Computed values

tetragonal Zr-In-Sn compound Zr₅In₂Sn (space group I4/mmm, #139), on the lattice of Ti5In2Sn by DFT-r2SCAN → electronic DOS in a window of about ±0.2 eV centered on the Fermi energy 0.694 states/eV per atom
hexagonal barium hafnium arsenide BaHfAs₂ (space group P6₃/mmc, #194) by vdW-DF2 → electronic DOS in a window of about ±0.2 eV centered on the Fermi energy 0.164 states/eV per atom
PbGeS2O8 (space group R-3m) by DFT-HSE06 → theoretical min. direct gap 4.472 eV
rhombohedral magnesium copper chloride MgCuCl₃ (space group R3̄, #148) by DFT-r2SCAN (remark: doubtful: it relaxed to a cell whose proportions differ from the given one's by over 8%) → conduction-band effective mass 0.45 mₑ
Ta5Mn4Co (space group P4/mmm) by DFT-r2SCAN → formation energy from the elements -0.15 eV/atom
rhombohedral zirconium lead boride Zr₂PbB (space group R3̄m, #166), on the lattice of Zr2GaB by TASK (remark: doubtful) → mean Fermi speed 5.882 10⁵ m/s
Sr2V2O5 (space group Pmmm) by PET-OMat-S (machine-learned potential) → atomic volume 13.7 Å³/atom
tetragonal strontium ruthenium zinc oxide Sr₂RuZnO₆ (space group I4/m, #87) by DFT-r2SCAN → K0 149 GPa
monoclinic Ir₂O₁₂Sb₅ (space group C2/m, #12) by DFT-PBEsol → average distance from the Sb site to the atoms in its nearest-neighbour shell 2.353 angstrom
tetragonal barium palladium sulfide Ba₂PdS (space group P4/mmm, #123) by DFT-HSE06 → theoretical Eg 0.22 eV
trigonal Ag-Au-Ni-In compound AgAuNiIn (space group P3m1, #156) by DFT-PBEsol → elastic tensor component C13 111.5 GPa, elastic tensor component C33 205.7 GPa, elastic tensor component C44 43.86 GPa, Poisson's ratio (Voigt–Reuss–Hill average) 0.393, speed of sound (longitudinal, polycrystalline) 3.682 km/s, S-wave velocity of the polycrystalline material 1.548 km/s
orthorhombic lanthanum niobium zirconium oxide La₄NbZrO₁₀ (space group Amm2, #38) by DFT-r2SCAN → atomic volume 17.4 Å³/atom